Calculated properties

PET-OMat-S (machine-learned potential) gives intermetallic RuNiSn₄ (R3̄m, #166) a single-crystal elastic constant C44 of 38.32 GPa, a Voigt-Reuss-Hill Poisson ratio ν_VRH of 0.328, a speed of sound (longitudinal, polycrystalline) of 3.912 km s⁻¹, a S-wave velocity of the polycrystalline material of 1.978 km s⁻¹ and a Debye temperature (elastic) of 238.3 K.
PET-OMAD-S (machine-learned potential) predicts that O₈Si₂TaY (I4̄m2, #119) has a single-crystal elastic constant C44 of 92.59 GPa, a Voigt-Reuss-Hill Poisson ratio ν_VRH of 0.301, a speed of sound (longitudinal, polycrystalline) of 7.719 km s⁻¹, a S-wave velocity of the polycrystalline material of 4.115 km s⁻¹ and a Debye temperature (elastic) of 615.5 K.
PBEsol predicts that C₂CdNiO₆ (R3̄, #148) has a single-crystal elastic constant C44 of 44.23 GPa, a largest atomic spin magnetic moment of 1.595 μB, a Voigt-Reuss-Hill Poisson ratio ν_VRH of 0.320, a speed of sound (longitudinal, polycrystalline) of 6.253 km s⁻¹, a S-wave velocity of the polycrystalline material of 3.218 km s⁻¹ and a Debye temperature (elastic) of 497.8 K.
PET-MAD-S 1.6 (machine-learned potential) gives SrAu2ZnSn (I-4m2) a single-crystal elastic constant C44 of 23.47 GPa, a Voigt-Reuss-Hill Poisson ratio ν_VRH of 0.383, a speed of sound (longitudinal, polycrystalline) of 3.138 km s⁻¹, a S-wave velocity of the polycrystalline material of 1.365 km s⁻¹ and a Debye temperature (elastic) of 160.7 K.
MACE-MPA-0 (machine-learned potential) predicts that Ba5Bi2OTe (P4/mmm) has a single-crystal elastic constant C44 of 12.33 GPa, a Voigt-Reuss-Hill Poisson ratio ν_VRH of 0.266, a speed of sound (longitudinal, polycrystalline) of 3.016 km s⁻¹, a S-wave velocity of the polycrystalline material of 1.704 km s⁻¹ and a Debye temperature (elastic) of 164.4 K.
MACE-MPA-0 (machine-learned potential) predicts that TiCu4ZnAl2 (P4/mmm) has a single-crystal elastic constant C44 of 87.78 GPa, a Voigt-Reuss-Hill Poisson ratio ν_VRH of 0.340, a speed of sound (longitudinal, polycrystalline) of 5.304 km s⁻¹, a S-wave velocity of the polycrystalline material of 2.612 km s⁻¹ and a Debye temperature (elastic) of 366.4 K.
PET-MAD-S 1.6 (machine-learned potential) predicts that the thallium zinc indium chloride TlZnInCl₆ (P312, #149) has a single-crystal elastic constant C44 of 7.31 GPa, a Voigt-Reuss-Hill Poisson ratio ν_VRH of 0.330, a speed of sound (longitudinal, polycrystalline) of 2.946 km s⁻¹, a S-wave velocity of the polycrystalline material of 1.484 km s⁻¹ and a Debye temperature (elastic) of 161.0 K.
PET-OMat-S (machine-learned potential) gives GaAl2AsSb2 (P3m1) a single-crystal elastic constant C44 of 24.79 GPa, a Voigt-Reuss-Hill Poisson ratio ν_VRH of 0.255, an empirical Vickers hardness estimate of 4.499 GPa, a speed of sound (longitudinal, polycrystalline) of 4.552 km s⁻¹, a S-wave velocity of the polycrystalline material of 2.611 km s⁻¹ and a Debye temperature (elastic) of 284.4 K.
PET-OMAD-S (machine-learned potential) gives intermetallic Ta₃Mo₄ (R3̄m, #166) a single-crystal elastic constant C44 of 100.5 GPa, a Voigt-Reuss-Hill Poisson ratio ν_VRH of 0.339, a speed of sound (longitudinal, polycrystalline) of 4.979 km s⁻¹, a S-wave velocity of the polycrystalline material of 2.455 km s⁻¹ and a Debye temperature (elastic) of 324.3 K.
SevenNet-0 (machine-learned potential) gives the lanthanum silver indium oxide LaAg₂InO₄ (P3̄m1, #164) a single-crystal elastic constant C44 of 5.34 GPa and a Voigt-Reuss-Hill Poisson ratio ν_VRH of 0.409.
PET-OMat-S (machine-learned potential) predicts that intermetallic ZnAg₃Zr₄Bi₄ (I4mm, #107) has a single-crystal elastic constant C44 of 30.80 GPa, a Voigt-Reuss-Hill Poisson ratio ν_VRH of 0.324, a speed of sound (longitudinal, polycrystalline) of 3.252 km s⁻¹, a S-wave velocity of the polycrystalline material of 1.659 km s⁻¹ and a Debye temperature (elastic) of 192.4 K.
MACE-MPA-0 (machine-learned potential) gives the magnesium zinc cadmium sulfide Mg₂ZnCdS₄ (I4̄, #82) a single-crystal elastic constant C44 of 30.71 GPa, a Voigt-Reuss-Hill Poisson ratio ν_VRH of 0.337, a speed of sound (longitudinal, polycrystalline) of 5.218 km s⁻¹, a S-wave velocity of the polycrystalline material of 2.585 km s⁻¹ and a Debye temperature (elastic) of 303.4 K.
BEEF-vdW predicts that RbNa2P (R-3m) has a single-crystal elastic constant C44 of 5.97 GPa, a Voigt-Reuss-Hill Poisson ratio ν_VRH of 0.214, a speed of sound (longitudinal, polycrystalline) of 3.535 km s⁻¹, a S-wave velocity of the polycrystalline material of 2.133 km s⁻¹ and a Debye temperature (elastic) of 222.5 K.
PET-OMat-S (machine-learned potential) gives the beryllium cadmium lead selenide Be₂CdPbSe₄ (I4̄, #82) a single-crystal elastic constant C44 of 16.73 GPa, a Voigt-Reuss-Hill Poisson ratio ν_VRH of 0.432, a speed of sound (longitudinal, polycrystalline) of 3.219 km s⁻¹, a S-wave velocity of the polycrystalline material of 1.116 km s⁻¹ and a Debye temperature (elastic) of 130.3 K.
AM05 predicts that the tin cobalt germanide SnCoGe (F4̄3m, #216) has a single-crystal elastic constant C44 of 31.04 GPa, a Voigt-Reuss-Hill Poisson ratio ν_VRH of 0.360, a speed of sound (longitudinal, polycrystalline) of 4.571 km s⁻¹, a S-wave velocity of the polycrystalline material of 2.136 km s⁻¹ and a Debye temperature (elastic) of 279.6 K.
PBEsol predicts that the cadmium indium bismuth oxide Cd₂InBiO₆ (R3, #146) has a single-crystal elastic constant C44 of 52.22 GPa, a Voigt-Reuss-Hill Poisson ratio ν_VRH of 0.331, a speed of sound (longitudinal, polycrystalline) of 5.119 km s⁻¹, a S-wave velocity of the polycrystalline material of 2.576 km s⁻¹ and a Debye temperature (elastic) of 363.2 K.
GFN1-xTB (tight binding) predicts that intermetallic Nb₇Ta (I4/mmm, #139) has a single-crystal elastic constant C44 of 48.01 GPa, a Voigt-Reuss-Hill Poisson ratio ν_VRH of 0.335, a speed of sound (longitudinal, polycrystalline) of 4.293 km s⁻¹, a S-wave velocity of the polycrystalline material of 2.140 km s⁻¹ and a Debye temperature (elastic) of 269.1 K.
PBEsol predicts that Hg₄Mg₂STe₅ (P3m1, #156) has a single-crystal elastic constant C44 of 11.45 GPa, a Voigt-Reuss-Hill Poisson ratio ν_VRH of 0.357, a speed of sound (longitudinal, polycrystalline) of 3.004 km s⁻¹, a S-wave velocity of the polycrystalline material of 1.415 km s⁻¹ and a Debye temperature (elastic) of 148.8 K.
N12 predicts that Bi₂GeMg (I4̄2d, #122) has a single-crystal elastic constant C44 of 16.61 GPa, a Voigt-Reuss-Hill Poisson ratio ν_VRH of 0.341, a speed of sound (longitudinal, polycrystalline) of 2.839 km s⁻¹, a S-wave velocity of the polycrystalline material of 1.396 km s⁻¹ and a Debye temperature (elastic) of 143.3 K.
PET-OMAD-S (machine-learned potential) gives ScPt2Ga (P4/mmm) a single-crystal elastic constant C44 of 38.29 GPa, a Voigt-Reuss-Hill Poisson ratio ν_VRH of 0.372, a speed of sound (longitudinal, polycrystalline) of 4.053 km s⁻¹, a S-wave velocity of the polycrystalline material of 1.828 km s⁻¹ and a Debye temperature (elastic) of 243.6 K.
PET-OMat-S (machine-learned potential) predicts that Ta3C2As (P63/mmc) has a single-crystal elastic constant C44 of 170.3 GPa, a Voigt-Reuss-Hill Poisson ratio ν_VRH of 0.266, a speed of sound (longitudinal, polycrystalline) of 5.548 km s⁻¹, a S-wave velocity of the polycrystalline material of 3.131 km s⁻¹ and a Debye temperature (elastic) of 438.1 K.
PET-OMAD-S+D3(BJ) (machine-learned potential) predicts that K₄SSe (R3̄m, #166) has a single-crystal elastic constant C44 of 10.32 GPa, a Voigt-Reuss-Hill Poisson ratio ν_VRH of 0.304, a speed of sound (longitudinal, polycrystalline) of 3.906 km s⁻¹, a S-wave velocity of the polycrystalline material of 2.072 km s⁻¹ and a Debye temperature (elastic) of 215.5 K.
HSE06 predicts that intermetallic Nb₃MoRu₂ (P4/mmm, #123) has a single-crystal elastic constant C44 of 92.50 GPa, a Voigt-Reuss-Hill Poisson ratio ν_VRH of 0.307, a speed of sound (longitudinal, polycrystalline) of 6.305 km s⁻¹, a S-wave velocity of the polycrystalline material of 3.327 km s⁻¹ and a Debye temperature (elastic) of 440.5 K.
MACE-MPA-0 (machine-learned potential) predicts that TlNO₃ (thallium mononitrate) (R3m, #160) (remark: doubtful: it relaxed to a cell whose proportions differ from the given one's by over 8%) has a single-crystal elastic constant C44 of 5.21 GPa, a Voigt-Reuss-Hill Poisson ratio ν_VRH of 0.365, a speed of sound (longitudinal, polycrystalline) of 2.432 km s⁻¹, a S-wave velocity of the polycrystalline material of 1.122 km s⁻¹ and a Debye temperature (elastic) of 141.0 K.
GFN1-xTB (tight binding) gives CHfN₃Ti₃ (P4/mmm, #123) a single-crystal elastic constant C44 of 91.36 GPa, a Voigt-Reuss-Hill Poisson ratio ν_VRH of 0.277, a speed of sound (longitudinal, polycrystalline) of 6.864 km s⁻¹, a S-wave velocity of the polycrystalline material of 3.812 km s⁻¹ and a Debye temperature (elastic) of 592.1 K.
PET-OMat-S (machine-learned potential) predicts that AsGaIn₄P₄ (R3m, #160) has a single-crystal elastic constant C44 of 28.05 GPa, a Voigt-Reuss-Hill Poisson ratio ν_VRH of 0.271, an empirical Vickers hardness estimate of 4.735 GPa, a speed of sound (longitudinal, polycrystalline) of 4.626 km s⁻¹, a S-wave velocity of the polycrystalline material of 2.594 km s⁻¹ and a Debye temperature (elastic) of 290.4 K.
SevenNet-0 (machine-learned potential) predicts that intermetallic W₂CoIr₃ (R3̄m, #166) (remark: not the ground state) has a single-crystal elastic constant C44 of 33.30 GPa, a Voigt-Reuss-Hill Poisson ratio ν_VRH of 0.408, a speed of sound (longitudinal, polycrystalline) of 4.720 km s⁻¹, a S-wave velocity of the polycrystalline material of 1.856 km s⁻¹ and a Debye temperature (elastic) of 254.6 K.
SevenNet-0 (machine-learned potential) predicts that the scandium lead zirconium oxide Sc₂PbZrO₆ (R3, #146) has a single-crystal elastic constant C44 of 50.66 GPa, a Voigt-Reuss-Hill Poisson ratio ν_VRH of 0.321, a speed of sound (longitudinal, polycrystalline) of 5.903 km s⁻¹, a S-wave velocity of the polycrystalline material of 3.034 km s⁻¹ and a Debye temperature (elastic) of 425.4 K.
PBEsol gives intermetallic MgTa₂Sn (P4/mmm, #123) a single-crystal elastic constant C44 of 81.19 GPa, a Drude ħω_p (rms average over x, y and z) of 4.428 eV, an ωp (basal plane) of 3.942 eV, a free-carrier plasma energy in the c direction of 5.266 eV, a product of resistivity and electron mean free path, averaged over directions of 17.43 10⁻¹⁶ Ω m² and an ab-plane ρ × λ of 20.62 10⁻¹⁶ Ω m².
EAM (force field) predicts that intermetallic Ta₂Mo₃ (I4/mmm, #139) has a single-crystal elastic constant C44 of 101.3 GPa, a Voigt-Reuss-Hill Poisson ratio ν_VRH of 0.318, a speed of sound (longitudinal, polycrystalline) of 5.206 km s⁻¹, a S-wave velocity of the polycrystalline material of 2.692 km s⁻¹ and a Debye temperature (elastic) of 352.7 K.
PET-OMAD-S+D3(BJ) (machine-learned potential) gives LiYSe2 (P-3m1) a single-crystal elastic constant C44 of 26.69 GPa, a Voigt-Reuss-Hill Poisson ratio ν_VRH of 0.217, a speed of sound (longitudinal, polycrystalline) of 4.219 km s⁻¹, a S-wave velocity of the polycrystalline material of 2.538 km s⁻¹ and a Debye temperature (elastic) of 301.9 K.
MACE-MPA-0 (machine-learned potential) gives intermetallic CoPt₄Ni (P4/mmm, #123) a single-crystal elastic constant C44 of 104.1 GPa, a Voigt-Reuss-Hill Poisson ratio ν_VRH of 0.341, a speed of sound (longitudinal, polycrystalline) of 4.544 km s⁻¹, a S-wave velocity of the polycrystalline material of 2.230 km s⁻¹ and a Debye temperature (elastic) of 307.4 K.